DFT results

Q: What does r2SCAN+rVV10 give for Mg<sub>3</sub>CdTe<sub>4</sub> in #115?
A: The isochoric specific heat at 298 K is 0.272 J/(g K).

Q: What does HSE06 + SOC give for hole carriers in CaAu<sub>2</sub>GeSe<sub>4</sub> in #23?
A: The Seebeck coefficient at 900 K (doping 1e+18 per cm³) is 573 μV/K, the Seebeck coefficient at 900 K (doping 1e+19 per cm³) is 375 μV/K, the Seebeck coefficient at 900 K (doping 1e+20 per cm³) is 186 μV/K and the Seebeck coefficient at 900 K (doping 1e+21 per cm³) is 53 μV/K.

Task: estimate the r2SCAN + SOC result for electrons in the conduction band of SrYAgTe<sub>2</sub>Se in #63 (remark: The undoped crystal's own electrons and holes change the coefficient by 10 μV/K or more up to 10¹⁸ per cm³ at 900 K, and the second set's often at heavier doping and lower temperature too. Those values hang on the gap, and on giving electrons and holes the same relaxation time. r2SCAN usually makes a gap too narrow. HSE06 gives these bands a gap of 1.37 eV).
Answer: Seebeck coefficient at 300 K (doping 1e+18 per cm³) -433 μV/K, Seebeck coefficient at 300 K (doping 1e+19 per cm³) -241 μV/K, Seebeck coefficient at 300 K (doping 1e+20 per cm³) -89 μV/K and Seebeck coefficient at 300 K (doping 1e+21 per cm³) -30 μV/K

Q: What does r2SCAN+U give for SrIn<sub>2</sub>CrF<sub>8</sub> in #2 (remark: has imaginary modes; without LO-TO splitting)?
A: The highest zone-center phonon is 525 cm-1.

Q: What does DFT (r2SCAN) give for Li<sub>10</sub>N<sub>3</sub>Br in #187?
A: The formation energy is -0.64 eV/atom.

Q: What does DFT (r2SCAN) give for Ti3O in P312 (at 600 K)?
A: The frequency below which heat is carried in 100 nm grains (50%) is 121 cm-1 and the frequency below which heat is carried in 100 nm grains (90%) is 229 cm-1.

Task: estimate the PBEsol + SOC result for Ta<sub>2</sub>Ge in #140.
Answer: root mean square Fermi speed 0.28 ×10⁶ m/s, coupling weighted logarithmic mean phonon energy 13 meV, coupling weighted root mean square phonon energy 15 meV, lambda times mean square phonon energy 110 meV², phonon energy below which half of lambda lies 13 meV and highest phonon energy 38 meV

Q: What does r2SCAN+rVV10 give for Ca3AsBr3 in #221?
A: The mean on site force constant (Ca) is 75 N/m, the mean on site force constant (As) is 102 N/m and the mean on site force constant (Br) is 50 N/m.